[r²SCAN+rVV10//rev-vdW-DF2] reaction Hf(NH2)Cp2* → Hf(NH2)(Cp)* + (Cp)* on Hf/N-terminated HfN(100) (remark: the same calculation in rev-vdW-DF2 missed its lab check): forward barrier E_a,fwd, referenced to the adsorbed reactant = 0.08 eV